Q: What does r2SCAN give for the 193Ir Mössbauer spectrum of Ca3Ir2Si4 in C2/m?
A: The Mössbauer quadrupole splitting of iridium is -2.13 mm/s, the iridium electric field gradient (V$_{zz}$) is -12.9 ×10²¹ V/m² and the asymmetry parameter of the electric field gradient at Ir is 0.67.

Task: estimate the r2SCAN result for the 197Au Mössbauer spectrum of SrAu2(SO4)4 in Fddd.
Answer: Mössbauer quadrupole splitting of gold 0.83 mm/s, gold electric field gradient (V$_{zz}$) 7.55 ×10²¹ V/m² and asymmetry parameter of the electric field gradient at Au 0.45

Task: estimate the r2SCAN with HSE06 band edges result for a Mn substitutional on Nb in SrNb$_2$O$_6$ in P2$_1$/c (Wyckoff position 4e at (0.01, 0.53, 0.14)).
Answer: double donor level (+2/+1) above E$_v$ 0.92 eV, double donor level (+2/+1) below E$_c$ 3.62 eV, acceptor level (0/-1) above E$_v$ 1.41 eV and acceptor level (0/-1) below E$_c$ 3.13 eV

Q: What does DD-RSH-CAM give for a S-site vacancy in CuAuIn$_2$S$_4$ in Fmm2 (on the 8c site with fractional coordinates (0, 0.25, 0.1))?
A: The transition level (+2/0) above E$_v$ is 0.95 eV and the transition level (+2/0) below E$_c$ is 1.22 eV.

Task: estimate the r2SCAN + spin-orbit coupling result for Ca$_2$Co$_2$P$_2$N in C2/m.
Answer: m$_L$(Co) with the spin axis along [0.54 0 1] 0.022 μ_B and m$_L$(Co) with the spin axis along [−0.95 0 1] 0.021 μ_B

Q: What does r2SCAN + spin-orbit coupling give for CaCo$_2$GeN in Cmcm?
A: The magnetocrystalline anisotropy constant is 0.072 MJ/m³ and the E$_{MAE}$ is 0.015 meV per magnetic atom.

Task: estimate the r2SCAN+rVV10 result for Au(111) on a NaCl(001) substrate.
Answer: interfacial separation 3.09 Å

Q: What does r2SCAN with HSE06 band edges give for interstitial Ti in PbTi2O6 in C2/m (in equilibrium with the phases into which the crystal would decompose) (remark: further charges may be stable)?
A: The defect formation energy E^f for a mid-gap Fermi level is -0.62 eV.